Compound	Symmetry	Functional	Formation energy [eV/atom]	lab value
B2 F2 O7 P2	P1̄	DFT-r2SCAN	-2.54	-
InAl2As3	P-4m2	r2SCANh	-0.56	-
HgTe	P-3m1	r2SCAN+rVV10	-0.06	HgTe (F-43m): formation enthalpy = -7.6 kcal/mol (298 K)
Al1 As1 Mg1 Se1	R3m	r2SCAN+rVV10	-0.99	-
Ag2 As1 Cd2 Ga1 Te6	Cm	DFT-r2SCAN	-0.27	-
Ir5 Li3 Ni1 Zn1	Cm	DFT-r2SCAN	-0.20	-
Rh3Zn2Al	P-3m1	DFT-r2SCAN	-0.72	-
Al2 Bi5 O12	C2/m	DFT-r2SCAN	-1.67	-
Ca1 Ge1 O5 Zr1	C2/c	HSE06+D3	-2.90	-
Co1 Si1 Ta4	I422	DFT-r2SCAN	-0.43	-
Na7YSeS	P3m1	DFT-r2SCAN	-0.77	-
rubidium disilicate (Rb₂Si₂O₅)	R3̄	DFT-r2SCAN	-2.71	Rb2Si2O5 (phase not stated): formation enthalpy = -564.7 kcal/mol (single crystal, 298 K)